Simulation summary

formula; space group; case; method; remark; A_iso(¹⁷⁷Hf) [MHz]; ¹⁷⁷Hf anisotropic hyperfine parameter b (A∥ = a + 2b) [MHz]
polar orthorhombic hafnium oxide; Pca21, No. 29; Zr_Hf-Y_Hf, charge 0, spin 1/2, about C1 symmetry, nucleus: Hf with 7 O at 2.08 to 2.21 Å, 2.13 Å from the atom with the most spin; r2SCAN on HSE06 geometries; "the electron may be partly the host's own; the isotropic part lacks core polarization"; -16.3; -0.49